First-principles data

With PBEsol on r2SCAN+rVV10 geometries, we obtain for a zero-bias junction of FE Hf<sub>0.5</sub>Zr<sub>0.5</sub>O<sub>2</sub>(001) (Pca2_1) with Ti-terminated TiN(111) on both sides (8 cation planes thick, ordered alloy, rock-salt TiN strained to fit the film, abrupt single-domain model, polarization counted from cubic fluorite, with Al in place of the metal of the electrode's first plane at its top interface) (remark: not checked against measurements; electrons in the film probably pin an interface's barrier) a Φ<sub>Bn</sub>(P↑) − Φ<sub>Bn</sub>(P↓), averaged over both interfaces of 0.05 eV. With r2SCAN+rVV10, we obtain for a shorted capacitor of polar (Pca21) Hf0.5Zr0.5O2 (001) between Ta-ended TaN(111) electrodes (8 cation planes thick, ordered alloy, rock-salt TaN strained to fit the film, abrupt single-domain model, polarization counted from cubic fluorite, with 1/2 O added and 1/2 H added for each outermost cation at its top interface) (remark: not checked against measurements; an electrode reconstructed) a Φ<sub>Bn</sub>(P↑) − Φ<sub>Bn</sub>(P↓), averaged over both interfaces of 0.12 eV, an areal energy difference ΔE/A (polarised up minus polarised down) of 0.11 J/m² and a top-electrode bias that makes the up and down polarization states degenerate, to first order of -0.09 V.